Computed values

When H loss from cyclo[C(CH₂CH₂)CH(O)CHCHCHCH]* to the surface, giving cyclo[C(CH₂CH)CH(O)CHCHCHCH]* + H*, on Ru(10-11) is calculated with harmonic transition-state theory on r²SCAN+rVV10//rev-vdW-DF2 (remark: the same calculation in rev-vdW-DF2 missed its lab check on barriers), the log10 of the forward rate constant in s⁻¹ at 200 °C is 11.0, the log10 of the forward rate constant in s⁻¹ at 300 °C is 11.4, the log10 of the forward rate constant in s⁻¹ at 400 °C is 11.7 and the lg(k_rev/s⁻¹) at 300 °C, site-normalised, unit coverages is 6.9. We ran harmonic transition-state theory on RPBE//rev-vdW-DF2 on scission of chemisorbed SiH₃OH into adsorbed SiH₂OH and adsorbed H on CsCl-type RuSi(110) with Ru/Si termination (remark: it probably has a faster way to split) and found that its log10 of the forward rate constant in s⁻¹ at 200 °C is 9.6, its log10 of the forward rate constant in s⁻¹ at 300 °C is 10.3, its log10 of the forward rate constant in s⁻¹ at 400 °C is 10.8, its lg(k_rev/s⁻¹) at 300 °C, site-normalised, unit coverages is 10.2 and its log10 of the reaction probability per incident gas molecule at 300 °C is 0.0. We ran harmonic transition-state theory on rev-vdW-DF2 on the reaction Mo(EtCp)2* + H* → Mo(EtCp)* + EtCpH* on Mo(110) (EtCpH: 1-ethylcyclopentadiene) (remark: this method missed its lab check on barriers; the saddle is only one stage's, and another may be higher; DFT didn't follow the whole path) and found that its log10 of the site-normalized forward rate constant in s⁻¹ at unit coverages, 200 °C is -7.3, its log10 of the site-normalized forward rate constant in s⁻¹ at unit coverages, 300 °C is -3.7, its log10 of the site-normalized forward rate constant in s⁻¹ at unit coverages, 400 °C is -1.2 and its lg(k_rev/s⁻¹) at 300 °C, site-normalised, unit coverages is 3.8. We ran harmonic transition-state theory on RPBE//rev-vdW-DF2 on CH₃NCCH* → CH₃N* + CHC* on Al-terminated RuAl(100) and found that its log10 of the forward rate constant in s⁻¹ at 200 °C is 0.8, its log10 of the forward rate constant in s⁻¹ at 300 °C is 3.0, its log10 of the forward rate constant in s⁻¹ at 400 °C is 4.6 and its lg(k_rev/s⁻¹) at 300 °C, site-normalised, unit coverages is 7.6. We ran harmonic transition-state theory on RPBE//rev-vdW-DF2 on the loss of one H atom from adsorbed AlH₂Cl to the Cu(111) surface, leaving AlHCl* and H* and found that its log10 of the forward rate constant in s⁻¹ at 200 °C is 13.0, its log10 of the forward rate constant in s⁻¹ at 300 °C is 12.9, its log10 of the forward rate constant in s⁻¹ at 400 °C is 12.9, its lg(k_rev/s⁻¹) at 300 °C, site-normalised, unit coverages is 11.5 and its log10 of the reaction probability per incident gas molecule at 300 °C is 0.0. When H₂* + O* → OH* + H* on an Si-terminated tetragonal-phase MoSi₂(112) slab is calculated with harmonic transition-state theory on RPBE//rev-vdW-DF2 (remark: the surface itself rearranges), the log10 of the site-normalized forward rate constant in s⁻¹ at unit coverages, 200 °C is 1.1, the log10 of the site-normalized forward rate constant in s⁻¹ at unit coverages, 300 °C is 2.5, the log10 of the site-normalized forward rate constant in s⁻¹ at unit coverages, 400 °C is 3.5 and the lg(k_rev/s⁻¹) at 300 °C, site-normalised, unit coverages is -3.8. We ran harmonic transition-state theory on rev-vdW-DF2 on the reaction N2H4* → 2 NH2* on Ir(111) (remark: this method missed its lab check on barriers) and found that its log10 of the forward rate constant in s⁻¹ at 200 °C is 11.1, its log10 of the forward rate constant in s⁻¹ at 300 °C is 11.4, its log10 of the forward rate constant in s⁻¹ at 400 °C is 11.6, its lg(k_rev/s⁻¹) at 300 °C, site-normalised, unit coverages is 1.1 and its log10 of the reaction probability per incident gas molecule at 300 °C is 0.0. When Br ligand detachment on Al-terminated Al₃Ti(110) (Al(CH₃CH(CH₂)CH₃)Br → Al(CH₃CH(CH₂)CH₃) + Br, all species adsorbed) is calculated with harmonic transition-state theory on RPBE//rev-vdW-DF2, the log10 of the forward rate constant in s⁻¹ at 200 °C is 10.2, the log10 of the forward rate constant in s⁻¹ at 300 °C is 10.6, the log10 of the forward rate constant in s⁻¹ at 400 °C is 10.9 and the lg(k_rev/s⁻¹) at 300 °C, site-normalised, unit coverages is 11.6. We ran harmonic transition-state theory on rev-vdW-DF2 on cleavage of hydrogen from surface-bound Si₃H₈, with SiH₃SiHSiH₃ and H both staying adsorbed, on C54-TiSi₂(111) terminated by silicon (remark: this method missed its lab check on barriers; it probably has a faster way to split) and found that its log10 of the forward rate constant in s⁻¹ at 200 °C is 12.5, its log10 of the forward rate constant in s⁻¹ at 300 °C is 12.7, its log10 of the forward rate constant in s⁻¹ at 400 °C is 12.9, its lg(k_rev/s⁻¹) at 300 °C, site-normalised, unit coverages is 8.9 and its log10 of the reaction probability per incident gas molecule at 300 °C is 0.0. We ran harmonic transition-state theory on r²SCAN+rVV10//rev-vdW-DF2 on the reaction RhCl(PF3)2* → RhCl(PF3)* + PF3* on Rh(111) precovered with 10.2 Si per nm² (1.57 nm² cell) (remark: the same calculation in rev-vdW-DF2 missed its lab check on clean surfaces' barriers; an adsorbed state may be short-lived; it may split as it lands; the surface itself rearranges; only an estimate, as no saddle converged; the slab's lower magnetic state isn't used; may be too fast, as any rise to the separated fragments isn't counted) and found that its log10 of the forward rate constant in s⁻¹ at 200 °C is 6.1, its log10 of the forward rate constant in s⁻¹ at 300 °C is 7.1 and its log10 of the forward rate constant in s⁻¹ at 400 °C is 7.9. We ran harmonic transition-state theory on optB88-vdW//rev-vdW-DF2 on the reaction AlCl3* → AlCl2* + Cl* on Al/Ni-terminated NiAl(110) precovered with 7.5 Cl per nm² (slab cell with a surface area of 0.94 nm²) (remark: the same calculation in rev-vdW-DF2 missed its lab check on clean surfaces' barriers; the layer rearranges into a higher form than its reference, and a lower one may exist; an adsorbed state may be short-lived; the barrier may be too high, as the path starts above the reactants' lowest state; the saddle has no imaginary mode on a rigid slab; may be too fast, as any rise to the separated fragments isn't counted) and found that its log10 of the forward rate constant in s⁻¹ at 200 °C is 2.9, its log10 of the forward rate constant in s⁻¹ at 300 °C is 4.5 and its log10 of the forward rate constant in s⁻¹ at 400 °C is 5.7. We ran harmonic transition-state theory on RPBE//rev-vdW-DF2 on the reaction CH2CN* → CH2* + CN* on Si-terminated TaSi2(10-12) (remark: the surface itself rearranges) and found that its log10 of the forward rate constant in s⁻¹ at 200 °C is 7.7, its log10 of the forward rate constant in s⁻¹ at 300 °C is 8.7, its log10 of the forward rate constant in s⁻¹ at 400 °C is 9.4 and its lg(k_rev/s⁻¹) at 300 °C, site-normalised, unit coverages is 9.2. We ran harmonic transition-state theory on rev-vdW-DF2 on the CH₃N(a) → CH₃(a) + N(a) step on an ε-TaN(10-11) slab terminated by N (remark: this method missed its lab check on barriers) and found that its log10 of the forward rate constant in s⁻¹ at 200 °C is -2.3, its log10 of the forward rate constant in s⁻¹ at 300 °C is 0.4, its log10 of the forward rate constant in s⁻¹ at 400 °C is 2.3 and its lg(k_rev/s⁻¹) at 300 °C, site-normalised, unit coverages is -2.9. When MoO(NH₂)(OH)* → MoO(H₂O)(NH)* on the Mo/N-terminated β-Mo₂N(001) surface is calculated with harmonic transition-state theory on r²SCAN+rVV10//rev-vdW-DF2 (remark: the same calculation in rev-vdW-DF2 missed its lab check on barriers), the log10 of the forward rate constant in s⁻¹ at 200 °C is 0.2, the log10 of the forward rate constant in s⁻¹ at 300 °C is 2.6, the log10 of the forward rate constant in s⁻¹ at 400 °C is 4.3 and the log10(k_rev/s⁻¹) at 300 °C is 8.5.